First-principles data

r2SCAN with half a core hole predicts that an O atom (neighbours Ga at 1.85 Å (which has 5 O), In at 2.01 Å (5 O), In at 2.25 Å (6 O)) in a-In-Ga-O (cation ratio In:Ga = 1:1) (sample 1, generated by quenching, no defect introduced, smeared by 1 eV, energy axis anchored to the peak position measured for ZnO) (remark: such values missed their lab check; a learned potential made the glass) has an O K-edge XANES onset energy at σ = 0.25 Mb of 531.37 eV, an O K-edge XAS centroid (528–548 eV) of 538.76 eV, an energy of the 1st of 4 peaks in the oxygen K-edge X-ray absorption spectrum of 536.3 eV, a hν at the 2nd of 4 O K-edge absorption maxima of 538.5 eV, a position of the 3rd of 4 oxygen K-edge X-ray absorption peaks of 540.9 eV and an O K-edge XAS peak position (4th of 4 peaks) of 546.5 eV.
r2SCAN with a full core hole predicts that an O atom (neighbours Ga at 1.83 Å (which has 4 O), Zn at 1.94 Å (4 O), In at 2.08 Å (4 O)) in amorphous InGaZnO4 of low density (4.75 g/cm³) (defect-free, quenched sample 4, 1 eV broadening, energy scale calibrated to ZnO's measured peak) (remark: such values missed their lab check; a learned potential made the glass) has an O K-edge XANES onset energy at σ = 0.25 Mb of 531.95 eV, an O K-edge XAS centroid (528–548 eV) of 538.72 eV, an energy of the 1st of 3 peaks in the oxygen K-edge X-ray absorption spectrum of 535.8 eV, a hν at the 2nd of 3 O K-edge absorption maxima of 538.8 eV and a position of the 3rd of 3 oxygen K-edge X-ray absorption peaks of 544.8 eV.
r2SCAN with half a core hole gives an O atom (neighbours Zn at 1.97 Å (which has 4 O), Zn at 2.02 Å (4 O), In at 2.11 Å (5 O), Zn at 2.12 Å (5 O)) in a-In–Ga–Zn–O with cation ratio In:Ga:Zn = 5:1:6 (sample 1, generated by quenching, no defect introduced, smeared by 1 eV, energy axis anchored to the peak position measured for ZnO) (remark: such values missed their lab check; a learned potential made the glass) an O K-edge XANES onset energy at σ = 0.25 Mb of 531.38 eV, an O K-edge XAS centroid (528–548 eV) of 538.69 eV, an energy of the 1st of 3 peaks in the oxygen K-edge X-ray absorption spectrum of 533.7 eV, a hν at the 2nd of 3 O K-edge absorption maxima of 537.6 eV and a position of the 3rd of 3 oxygen K-edge X-ray absorption peaks of 542.4 eV.
r2SCAN with a full core hole gives an O atom (neighbours Ga at 1.88 Å (which has 4 O), Ga at 2.02 Å (5 O), In at 2.15 Å (6 O), In at 2.40 Å (6 O); 2.6 Å from the defect) at an O vacancy (charge +2; the missing O was bonded to 2 Ga and 1 Zn; nearest metals Zn at 2.0 Å, Ga at 2.2 Å, Ga at 2.3 Å, Ga at 2.5 Å and Ga at 3.3 Å) in a-In–Ga–Zn–O with cation ratio In:Ga:Zn = 2:1:1 (convolved with a 1 eV broadening function, energies calibrated on the observed peak of ZnO) (remark: such values missed their lab check; a learned potential made the glass) an O K-edge XANES onset energy at σ = 0.25 Mb of 531.89 eV, an O K-edge XAS centroid (528–548 eV) of 538.89 eV, an energy of the 1st of 4 peaks in the oxygen K-edge X-ray absorption spectrum of 533.6 eV, a hν at the 2nd of 4 O K-edge absorption maxima of 537.5 eV, a position of the 3rd of 4 oxygen K-edge X-ray absorption peaks of 540.7 eV and an O K-edge XAS peak position (4th of 4 peaks) of 546.5 eV.